Computed values

| Crystal | System | Method | Nearest-neighbour As–O distance, charge state +1 [Å] | Nearest-neighbour As–O distance, charge state -1 [Å] |
|---|---|---|---|---|
| trigonal yttrium oxyfluoride | point defect As_{i} | r2SCAN meta-GGA | 1.89 | 1.89 |